Computed values

[r2SCAN+rVV10] C3H4N4 in P-1: C 2p orbital occupancy per atom = 2.3, occupied C 2p band center relative to the valence band maximum = -5.81 eV, H 1s orbital occupancy per atom = 0.6, occupied H 1s band center relative to the valence band maximum = -6.94 eV, N 2p orbital occupancy per atom = 3.5, occupied N 2p band center relative to the valence band maximum = -4.53 eV
[r2SCAN] Y6ScZn2 in C2/m: elastic constant C46 = -3.2 GPa